Q: What does PET-OMat-S (machine-learned potential) give for LuW6Sn6 [P6/mmm]?
A: The lowest Γ-point phonon frequency excluding acoustic modes (imaginary reported as negative) is 42.62 1/cm.

Task: estimate the GFN1-xTB (tight binding) result for SiC [No. 187] (+3.6% biaxial strain parallel to (0001)).
Answer: lowest Γ-point phonon frequency excluding acoustic modes (imaginary reported as negative) 11.18 1/cm

Q: What does GGA-PBEsol give for PdNi2 [No. 71]?
A: The lowest Γ-point phonon frequency excluding acoustic modes (imaginary reported as negative) is 156.4 1/cm.

Q: What does GGA-PBE give for CuO [No. 131] (+0.75% biaxial strain parallel to (001))?
A: The lowest Γ-point phonon frequency excluding acoustic modes (imaginary reported as negative) is 174.0 1/cm.